Calculated properties

CCaO<sub>3</sub> (space group Pmmn) (at the lattice parameters of SrCO<sub>3</sub>) was studied in HSE06, where its calculated direct band gap equals 6.384 eV and its directional harmonic mean hole mass ⟨1/m<sub>h</sub>*⟩⁻¹ equals 1.892 mₑ.
Cu<sub>3</sub>Hg<sub>5</sub> (space group P4/mmm) was studied in r2SCAN+SOC, where its ΔH<sub>f</sub> equals 0.1 eV per atom.
CsRbWO4 (space group I-4) was studied in SCAN+rVV10, where its conduction-band effective mass equals 0.64 mₑ.
Within r2SCAN, Ge<sub>3</sub>Ni<sub>6</sub>Sc<sub>4</sub>Sn (space group Pm) (P = 1.5 GPa) is found to have a lattice parameter along the a axis of 7.279 Å, a b of 4.173 Å, a c of 7.376 Å, a crystal density of 6.824 g/cm3, an average nearest-neighbor distance of 2.526 Å and a shortest Sc–neighbor distance in the first coordination shell of 2.466 Å.